First-principles data

The B_{i} defect in RuSi (Pm-3m) (in equilibrium with B2H6 and H2 at 1 bar each, compound phases excluded) was studied in r²SCAN+rVV10 on rescaled r²SCAN geometries (remark: not checked against measurements), where its log10 of the solubility in B atoms per host atom (100 °C) equals -31.1, its log10 of the solubility in B atoms per host atom (400 °C) equals -14.9 and its log10 of the solubility in B atoms per host atom (800 °C) equals -7.4.